MnNi4Ga3 (R-3m)
functional: r²SCAN with spin–orbit coupling
orbital moment μ_L of Mn for spins parallel to the c axis: 0.017 μB
Mn orbital magnetic moment (spin quantization axis along a): 0.015 μB

rhombohedral CaBi₂Se₄ (R3̄m), n-type carriers
functional: r²SCAN with spin–orbit coupling
remark: The undoped crystal's own electrons and holes change the coefficient by 10 μV/K or more up to 10¹⁸ per cm³ at 600 K and up to 10¹⁹ at 900 K, and the second set's often at heavier doping and lower temperature too. Those values hang on the gap, and on giving electrons and holes the same relaxation time. r2SCAN usually makes a gap too narrow. HSE06 gives these bands a gap of 0.58 eV
maximum S²σ/τ at 300 K: 2.2 ×10¹⁰ W/(m K² s)
maximum S²σ/τ at 600 K: 7.5 ×10¹⁰ W/(m K² s)
maximum S²σ/τ at 900 K: 14 ×10¹⁰ W/(m K² s)

cubic YNiBi(110)/cubic C(110) stack
functional: r²SCAN+rVV10
ideal work of separation (W_sep): 2.83 J/m²
interface dipole: -1.64 eV

hexagonal Y₃Mg₃RhIr₂ (P6̄2m)
functional: DFT-r2SCAN
electric field gradient (EFG) V_zz at iridium nuclei: 14.3 ×10²¹ V/m²
η of the EFG at Ir: 0.00
Ir quadrupolar coupling constant C_Q (absolute value): 281 MHz
highest pure quadrupole resonance frequency of iridium: 141 MHz